Task: estimate the DFT-r2SCAN result for La2PdGa2 [C2/m, No. 12].
Answer: states at the Fermi level 0.64 per eV per atom

Task: estimate the DFT-r2SCAN result for Cr3FeAs4 [P2/m, No. 10].
Answer: states at the Fermi level 0.28 per eV per atom

Q: What does r²SCAN+rVV10 give for Y2ZrTe4 [C2/m, No. 12]?
A: The states at the Fermi level is 0.18 per eV per atom.

Q: What does DFT-r2SCAN give for MgPdAg14 [Amm2, No. 38]?
A: The states at the Fermi level is 0.21 per eV per atom.

Task: estimate the DFT-r2SCAN result for Sr2AuZnSn2 [P-6m2, No. 187].
Answer: states at the Fermi level 0.50 per eV per atom

Q: What does DFT-r2SCAN give for Ba2SrIn2 [C2/m]?
A: The states at the Fermi level is 0.61 per eV per atom.

Task: estimate the DFT-r2SCAN result for Ti5VPt2 [P-4m2].
Answer: states at the Fermi level 0.79 per eV per atom

Q: What does DFT-r2SCAN give for Sr2ZrRh4Sb3 [P-4m2, No. 115]?
A: The states at the Fermi level is 0.52 per eV per atom.